{"compound": "CH3CC adsorbed on Al/Ni-terminated NiAl(110)", "method": "optB88-vdW//rev-vdW-DF2", "remark": "the same calculation in rev-vdW-DF2 missed its lab check", "ΔE_form (ref. CH4(g) and H2(g)) [eV]": 3.50}